compound  space group  method  result
Pb₂SnTiS₆  Amm2, No. 38  PET-OMat-S (machine-learned potential)  lowest Γ-point phonon frequency excluding acoustic modes (imaginary reported as negative) -73.45 1/cm
α-cristobalite SiO2  P41212  PBE  energy per atom referenced to the P213 structure -3.02 meV/atom